DFT results

r2SCAN+rVV10 run on adsorbate-free Co (0001) facet, F atom (in F5Mo; bonded to Mo, and to 2 Co of the surface; one of 2 alike) of the adsorbed product of the step MoF6 → MoF5* + F*, θ = 1.19 nm⁻² (remark: the product may have lower forms) finished: bond length F-Mo = 2.12 Å, shortest bond length F-Co (to the surface) = 2.11 Å, longest bond length F-Co (to the surface) = 2.19 Å, height above the adsorbate-free surface's top heavy atom = 1.8 Å
r2SCAN+rVV10 run on clean a-InGaZnO4 slab, F atom (bonded to Mo, and to Zn of the surface) of intact adsorbed MoF6, θ = 0.86 nm⁻² (remark: one small patch, and a learned potential made the glass; partly dissociated, with a bond stretched by over 18%; a bond of the surface opens) finished: bond length F-Mo = 1.97 Å, bond length F-Zn (to the surface) = 2.18 Å, height above the adsorbate-free surface's top heavy atom = 0.5 Å
r2SCAN+rVV10 run on β-Si3N4(0001) slab terminated by 6.0 NH2 and 6.0 NH per square nanometer of surface, F atom (in F4H2MoN; bonded to Mo; accepting an H bond from N; one of 3 alike) of the adsorbed product of the step N-MoF5* + NH3 → N-MoF4(NH2)* + HF (earlier: MoF6 binds at N-H and loses F as HF), θ = 0.67 nm⁻² (remark: the product may have lower forms) finished: bond length F-Mo = 1.91 Å, hydrogen-bond length from H to its acceptor (accepted from N) = 2.15 Å, height above the adsorbate-free surface's top heavy atom = 1.5 Å
r2SCAN+rVV10 run on clean monoclinic HfO2(-111) surface, F atom (in F5Mo; bonded to Mo, and to Hf of the surface; one of 2 alike) of reacted MoF6 (split into F5Mo (on Hf and O) and F (on Hf)), θ = 0.76 nm⁻² (remark: other products may be lower) finished: bond length F-Mo = 2.06 Å, bond length F-Hf (to the surface) = 2.09 Å, height above the adsorbate-free surface's top heavy atom = 1.1 Å
r2SCAN+rVV10 run on hydroxylated (0001) surface of α-Al2O3 with a bridging OH density of 15.3 nm⁻², F atom (in F5Mo; bonded to Mo; accepting an H bond from O; one of 4 alike) of the adsorbed product of the step O-H* + MoF6 → O-MoF5* + HF, θ = 0.73 nm⁻² (remark: the product may have lower forms) finished: bond length F-Mo = 1.88 Å, hydrogen-bond length from H to its acceptor (accepted from O) = 1.93 Å, height above the adsorbate-free surface's top heavy atom = 2.5 Å
r2SCAN+rVV10 run on adsorbate-free W (110) facet, F atom (bonded to Mo; one of 3 alike) of intact adsorbed MoF6, θ = 0.88 nm⁻² (remark: partly dissociated, with a bond stretched by over 18%; at best metastable, as a reacted form is lower) finished: bond length F-Mo = 1.86 Å, height above the adsorbate-free surface's top heavy atom = 3.4 Å